First-principles data

According to DFT-LDA, V_F⁰ (site 1 of 3) in AgCu4F8 (silver copper fluoride) (space group C2/m) (26-atom host supercell) has a net spin magnetisation per cell of 4.953 μB and a maximum atom-resolved spin moment of 0.605 μB.
At the r2SCAN meta-GGA level, a neutral Sc vacancy (site 1 of 3) in Y3Sc4InN8 (space group P-4m2) (32-atom cell) (remark: doubtful: the moment doesn't fit the electron count, so bands are partly filled on this k-mesh) shows a net spin magnetisation per cell of 2.756 μB and a maximum atom-resolved spin moment of 0.331 μB.
According to GGA-PBEsol, Ta_Ge in half-Heusler TiPtGe (sublattice concentration 1/8) (remark: doubtful: the moment doesn't fit the electron count, so bands are partly filled on this k-mesh) has a net spin magnetisation per cell of 0.863 μB and a maximum atom-resolved spin moment of 0.182 μB.
At the AM05 level, Au_V in scheelite-type LuVO4 (12.5% Au-doped) (remark: doubtful: the cell's symmetry or starting geometry may have kept it from a lower structure) shows a net spin magnetisation per cell of 2 μB and a maximum atom-resolved spin moment of 0.492 μB.
According to AM05, Bi_Ge in MnGeO3 (space group C2/c) (sublattice concentration 1/8) (remark: not the ground state) has a net spin magnetisation per cell of 39 μB and a maximum atom-resolved spin moment of 4.471 μB.
According to PBEsol+SOC, Mn_Ru in RuPd7 intermetallic (space group Fm-3m) (sublattice concentration 1/4) (remark: doubtful) has a net spin magnetisation per cell of 1.024 μB.
According to PBEsol+SOC, Sc_Zn in wurtzite ZnSe (sublattice concentration 1/24) (remark: doubtful: the moment doesn't fit the electron count, so bands are partly filled on this k-mesh) has a net spin magnetisation per cell of 0.727 μB, a maximum atom-resolved spin moment of 0.425 μB and a maximum absolute m_orb over all atomic sites of 0.018 μB.
According to GGA-PBEsol, Gd_Cd in chalcopyrite CdSnAs2 (sublattice concentration 1/8) (remark: doubtful) has a net spin magnetisation per cell of 6.893 μB and a maximum atom-resolved spin moment of 6.865 μB.